Computed values

β-selenious anhydride [Pmc2₁, orthorhombic], biaxially strained by +1.6% in the (001) plane, cell otherwise fixed | HSE06+D3(BJ) | lowest optical-branch frequency at the BZ center (negative for an imaginary mode) 36.94 1/cm